First-principles data

Calculations on Ca2PbS3 [Cmcm] with r2SCAN+rVV10 yield an electron effective mass of 0.28 m_e.